Simulation summary

[EAM (force field)] Pt2AuAg [P2/m], -0.75% biaxial strain in the (001) plane: volume per atom = 15.5 Å3/atom
[DFT-PBEsol] NbZrHfN3 [Imm2], -1% uniaxial strain along [100]: volume per atom = 11.2 Å3/atom